DFT results

According to r²SCAN+U, perovskite GdTiO₃ has a B/G of 2.48, a speed of sound (longitudinal) of 6.38 km s⁻¹, a shear-wave speed cs of 3.27 km s⁻¹, a vm of 3.66 km s⁻¹, a TD of 478 K and a κL,min of 1.4 W/m-K.
At the r2SCAN meta-GGA level, monoclinic Ga2 Ge2 Y3 (C2/m, monoclinic) (remark: metallic, and in good metals electrons carry most of the heat) shows a B/G of 1.60, a speed of sound (longitudinal) of 4.99 km s⁻¹, a shear-wave speed cs of 2.91 km s⁻¹, a vm of 3.23 km s⁻¹, a TD of 342 K and a κL,min of 0.76 W/m-K.
According to r²SCAN+U, langasite-type Sr₃Fe₃SbSi₂O₁₄ has a B/G of 2.95, a speed of sound (longitudinal) of 5.77 km s⁻¹, a shear-wave speed cs of 2.79 km s⁻¹, a vm of 3.13 km s⁻¹, a TD of 392 K and a κL,min of 1.1 W/m-K.
According to r²SCAN+U+rVV10, monoclinic Br8 Fe2 Na1 Tl1 (C2/m, monoclinic) has a B/G of 2.58, a speed of sound (longitudinal) of 2.15 km s⁻¹, a shear-wave speed cs of 1.09 km s⁻¹, a vm of 1.22 km s⁻¹, a TD of 113 K and a κL,min of 0.23 W/m-K.
At the r2SCAN meta-GGA level, tetragonal Au1 Pt9 Ti2 (P4/mmm, tetragonal) (remark: metallic, and in good metals electrons carry most of the heat) shows a B/G of 2.86, a speed of sound (longitudinal) of 4.40 km s⁻¹, a shear-wave speed cs of 2.15 km s⁻¹, a vm of 2.42 km s⁻¹, a TD of 290 K and a κL,min of 0.79 W/m-K.
At the r2SCAN meta-GGA level, orthorhombic In1 La2 Zn2 (Cmmm, orthorhombic) (remark: metallic, and in good metals electrons carry most of the heat) shows a B/G of 2.11, a speed of sound (longitudinal) of 3.55 km s⁻¹, a shear-wave speed cs of 1.91 km s⁻¹, a vm of 2.13 km s⁻¹, a TD of 215 K and a κL,min of 0.47 W/m-K.
At the r2SCAN meta-GGA level, orthorhombic ordered W₀.₅Mo₀.₅ (Imma, orthorhombic) (remark: metallic, and in good metals electrons carry most of the heat) shows a B/G of 2.06, a speed of sound (longitudinal) of 5.76 km s⁻¹, a shear-wave speed cs of 3.13 km s⁻¹, a vm of 3.49 km s⁻¹, a TD of 414 K and a κL,min of 1.1 W/m-K.
At the r2SCAN meta-GGA level, orthorhombic Ir1 Mg1 Sn2 (Cmcm, orthorhombic) (remark: metallic, and in good metals electrons carry most of the heat) shows a B/G of 2.19, a speed of sound (longitudinal) of 4.33 km s⁻¹, a shear-wave speed cs of 2.31 km s⁻¹, a vm of 2.58 km s⁻¹, a TD of 281 K and a κL,min of 0.67 W/m-K.
According to r2SCAN meta-GGA, tetragonal Nb2 Pd1 Ru1 Sn2 (I4̄2d, tetragonal) has a B/G of 2.48, a speed of sound (longitudinal) of 5.30 km s⁻¹, a shear-wave speed cs of 2.72 km s⁻¹, a vm of 3.04 km s⁻¹, a TD of 335 K and a κL,min of 0.82 W/m-K.
According to r²SCAN+rVV10, triclinic C₁₁H₁₁ClN₂O₃ (P1̄, triclinic) has a B/G of 3.20, a speed of sound (longitudinal) of 3.62 km s⁻¹, a shear-wave speed cs of 1.70 km s⁻¹, a vm of 1.91 km s⁻¹, a TD of 269 K and a κL,min of 0.87 W/m-K.
According to r2SCAN meta-GGA, tetragonal As2 F2 O1 Sr2 Ti2 (I4/mmm, tetragonal) has a B/G of 1.66, a speed of sound (longitudinal) of 5.44 km s⁻¹, a shear-wave speed cs of 3.14 km s⁻¹, a vm of 3.49 km s⁻¹, a TD of 398 K and a κL,min of 0.96 W/m-K.
According to r2SCAN meta-GGA, AgAs2 (P21/c) has a B/G of 2.52, a speed of sound (longitudinal) of 3.72 km s⁻¹, a shear-wave speed cs of 1.89 km s⁻¹, a vm of 2.12 km s⁻¹, a TD of 223 K and a κL,min of 0.52 W/m-K.
At the r2SCAN meta-GGA level, LaWGe3 (P63/mmc) (remark: metallic, and in good metals electrons carry most of the heat) shows a B/G of 1.57, a speed of sound (longitudinal) of 4.98 km s⁻¹, a shear-wave speed cs of 2.92 km s⁻¹, a vm of 3.24 km s⁻¹, a TD of 357 K and a κL,min of 0.82 W/m-K.
At the r2SCAN meta-GGA level, tetragonal Al3 Ba2 Mg1 Zn4 (P4̄m2, tetragonal) (remark: metallic, and in good metals electrons carry most of the heat) shows a B/G of 1.67, a speed of sound (longitudinal) of 4.34 km s⁻¹, a shear-wave speed cs of 2.50 km s⁻¹, a vm of 2.78 km s⁻¹, a TD of 290 K and a κL,min of 0.64 W/m-K.
At the r²SCAN+rVV10 level, monoclinic Br5 La2 (P2₁/m, monoclinic) shows a B/G of 1.86, a speed of sound (longitudinal) of 3.15 km s⁻¹, a shear-wave speed cs of 1.76 km s⁻¹, a vm of 1.96 km s⁻¹, a TD of 184 K and a κL,min of 0.37 W/m-K.
At the r2SCAN meta-GGA level, rhombohedral Al7 Ca2 Cu2 La1 (R3̄m, rhombohedral) (remark: metallic, and in good metals electrons carry most of the heat) shows a B/G of 1.39, a speed of sound (longitudinal) of 6.23 km s⁻¹, a shear-wave speed cs of 3.78 km s⁻¹, a vm of 4.18 km s⁻¹, a TD of 463 K and a κL,min of 1.1 W/m-K.